| Compound | Case | Functional | Remark | Thermodynamic threshold energy at 0 K [eV] |
|---|---|---|---|---|
| gas-phase DEA reaction RuHF + e⁻ → RuF⁻ + H | - | r2SCAN-D4//ωB97X-D3(BJ) | not checked against measurements; a ground state's spin is unsure | 1.41 |
| the gas-phase dissociative electron attachment e⁻ + W(CO)5(NH3) → W(CO)4(NH3)⁻ + CO | - | PBE0-D3(BJ)//ωB97X-D3(BJ) | not checked against measurements | 0.59 |
| the gas-phase dissociative electron attachment e⁻ + SiH2F2 → SiHF2 + H⁻ | - | r2SCAN-D4//ωB97X-D3(BJ) | not checked against measurements | 3.19 |
| gas-phase ion-pair formation e⁻ + SnH3(vinyl) → SnH3⁻ + C2H3⁺ + e⁻ | - | B2GP-PLYP-D3(BJ)//ωB97X-D3(BJ) | not checked against measurements | 10.00 |
| dissociative electron attachment to gas-phase ZnCl yielding Cl⁻ and Zn | - | ωB97M-V//ωB97X-D3(BJ) | not checked against measurements | -1.47 |
| gas-phase dissociative ionization e⁻ + TeCl(NEtMe) → Te(NEtMe)⁺ + Cl + 2 e⁻ | - | B2GP-PLYP-D3(BJ)//ωB97X-D3(BJ) | not checked against measurements; a ground state's spin is unsure | 9.98 |
| gas-phase dissociative electron attachment e⁻ + AlMe2(Me-amd) → AlMe2 + Me-amd⁻ | Me-amd: N,N'-dimethylacetamidinato | PBE0-D3(BJ)//ωB97X-D3(BJ) | not checked against measurements | 3.38 |
| H-atom loss on electron ionization of gaseous CH$_2$FI (products: CHFI⁺ + H + 2 e⁻) | - | CCSD(T)//ωB97X-D3(BJ) | - | 12.26 |
| gas-phase dissociative electron attachment e⁻ + CH2SiMe3 → CH3Si(CH2)CH3 + CH3⁻ | parent molecule: trimethylsilylmethyl radical | PBE0-D3(BJ)//ωB97X-D3(BJ) | not checked against measurements | 2.43 |
| MoCl$_2$(CO)⁻ formation from gaseous MoCl$_2$(CO)$_2$ by electron-induced dipolar dissociation with loss of CO⁺ | - | r2SCAN-D4//ωB97X-D3(BJ) | not checked against measurements | 13.46 |
| gas-phase dissociative electron attachment e⁻ + Ta(NEtMe)3 → Ta(NEtMe)2 + NEtMe⁻ | - | r2SCAN-D4//ωB97X-D3(BJ) | not checked against measurements | 2.93 |
| the gas-phase dissociative ionization e⁻ + Al(SH)2 → Al(SH)⁺ + SH + 2 e⁻ | - | PBE0-D3(BJ)//ωB97X-D3(BJ) | not checked against measurements | 10.86 |
| the gas-phase dissociative electron attachment e⁻ + MoH(CO)5 → Mo(CO)5⁻ + H | - | ωB97M-V//ωB97X-D3(BJ) | not checked against measurements; far from the other functionals | -0.04 |
| gas-phase dissociative ionization e⁻ + BH(OMe)2 → BH(OMe)⁺ + OCH3 + 2 e⁻ | - | B2GP-PLYP-D3(BJ)//ωB97X-D3(BJ) | not checked against measurements | 12.05 |
| reaction Sn(OH)$_3$(g) + e⁻ → Sn(OH)$_2$⁺(g) + OH⁻(g) + e⁻ | - | PBE0-D3(BJ)//ωB97X-D3(BJ) | not checked against measurements | 9.53 |
| the gas-phase dissociative ionization e⁻ + SiH2(NEt2)2 → SiH2(NEt2)⁺ + NEt2 + 2 e⁻ | - | B2GP-PLYP-D3(BJ)//ωB97X-D3(BJ) | not checked against measurements | 9.98 |